DFT results

| crystal | symmetry | system | method | result |
|---|---|---|---|---|
| Be₂CuInTe₄ | I-42m | using the Be₂CuGaTe₄ cell parameters | PBEsol | lowest optical phonon at the zone centre (negative if imaginary) 61.89 cm⁻¹ |
| Au₂ZnSnSeTe₃ | Cm | - | PBEsol | lowest optical phonon at the zone centre (negative if imaginary) 18.97 cm⁻¹ |
| anti-CdI2-type ditantalum carbide | - | -0.8% biaxial strain parallel to (11-20) | MACE-MPA-0 (machine-learned potential) | lowest optical phonon at the zone centre (negative if imaginary) 116.8 cm⁻¹ |
| Cu3Au-type TiIr₃ | - | pressure: 20 GPa | r²SCAN | lowest optical phonon at the zone centre (negative if imaginary) 147.9 cm⁻¹ |
| Sr₂Bi₂O₇ | Imma | -1.6% [001] uniaxial strain | HSE06 | lowest optical phonon at the zone centre (negative if imaginary) 55.13 cm⁻¹ |
| pyrite-type SnO2 | Pa-3 | +2.25% shear strain between [110] and [001] | HSE06 | lowest optical phonon at the zone centre (negative if imaginary) 109.7 cm⁻¹ |
| RbRhTe₂ | R-3m | - | PBEsol | lowest optical phonon at the zone centre (negative if imaginary) 63.09 cm⁻¹ |
| Cu2ZnI4 | I-42m | - | PET-MAD-S 1.6 (machine-learned potential) | lowest optical phonon at the zone centre (negative if imaginary) 52.72 cm⁻¹ |
| PtAgZn₆ | P-6m2 | - | PBEsol | lowest optical phonon at the zone centre (negative if imaginary) 75.76 cm⁻¹ |
| K₂Mg₂PBi | P4mm | - | PET-MAD-S 1.6 (machine-learned potential) | lowest optical phonon at the zone centre (negative if imaginary) 83.12 cm⁻¹; mean lattice thermal conductivity at 300 K 2.561 W/(m K); lattice thermal conductivity across the c axis at 300 K 3.250 W/(m K); lattice thermal conductivity along the c axis at 300 K 1.183 W/(m K); mean lattice thermal conductivity at 300 K with a single isotope of each element 2.582 W/(m K) |
| CoAgSn₄ | P4/mmm | using the CoCuSn₄ cell parameters | HSE03 | lowest optical phonon at the zone centre (negative if imaginary) 74.67 cm⁻¹ |
| BaPdLiIn | R3m | - | HSE06 | lowest optical phonon at the zone centre (negative if imaginary) 52.78 cm⁻¹ |
| TaAl3 | Pm-3m | - | r²SCAN | lowest optical phonon at the zone centre (negative if imaginary) 206.0 cm⁻¹ |
| Mo₅RuCuAl | Pmm2 | - | PBEsol | lowest optical phonon at the zone centre (negative if imaginary) 137.0 cm⁻¹; electron-phonon coupling constant λ 0.515; electrons' mean free path at 300 K 4.065 nm |
| Cu5Si | R32 | on the lattice of Cu5Ge | MACE-MPA-0 (machine-learned potential) | lowest optical phonon at the zone centre (negative if imaginary) 83.54 cm⁻¹ |
| TaTiV₂N₄ | Pmm2 | - | MACE-MPA-0 (machine-learned potential) | lowest optical phonon at the zone centre (negative if imaginary) 130.7 cm⁻¹ |